According to ωB97X-D3(BJ), gaseous YFCl2⁻ (doublet, anion of: dichlorofluoroyttrium) has an Y–F separation of 2.019 Å, an Y–Cl interatomic distance (central atom to ligand) of 2.523 Å, an angle subtended at Y by two Cl atoms of 114 degrees and a ∠Cl–Y–F of 111 degrees.